DFT results

| Compound | Symmetry | Method | Result |
|---|---|---|---|
| monoclinic Pd6AuBi2 | C2/m | r2SCAN | bulk resistivity times mean free path along the axis where the product is largest 22.4 ×10⁻¹⁶ Ω m² |
| monoclinic Ca2Mg3Au2Al | Cm | r2SCAN | bulk resistivity times mean free path along the axis where the product is largest 24.0 ×10⁻¹⁶ Ω m² |
| orthorhombic Sc6CoPt5 | Cmmm | r2SCAN | bulk resistivity times mean free path along the axis where the product is largest 19.3 ×10⁻¹⁶ Ω m² |
| orthorhombic Sc3Co3Zn8 | Immm | r2SCAN | bulk resistivity times mean free path along the axis where the product is largest 22.8 ×10⁻¹⁶ Ω m²; degree of spin polarization of the current 48 % |